When a neutral O interstitial in InGaAl2O6 (space group Cm) (30-atom cell, from the pure elements) is calculated with LAK (remark: doubtful: it includes the strain energy of another functional's geometry), the energy of formation is 2.20 eV.
We ran r2SCAN+D3(BJ) on a neutral Al-site vacancy (next to 1 Al and 3 Se) in ordered AlSe0.5S0.5 (space group P-6m2, No. 187) (32-atom cell, from the pure elements) (remark: doubtful: it includes the strain energy of another functional's geometry) and found that its energy of formation is 2.88 eV.
We ran r2SCAN+D3(BJ) on a neutral S-site vacancy in SnSSe (space group I4_1md, No. 109) (24-atom cell, from the pure elements) (remark: doubtful: it includes the strain energy of another functional's geometry) and found that its energy of formation is 1.97 eV.
When a neutral Th-on-Al antisite in Al4ThC4 (space group I4/m, No. 87) (27-atom cell, from the pure elements) is calculated with PET-OMat-S (machine-learned potential), the energy of formation is 1.90 eV.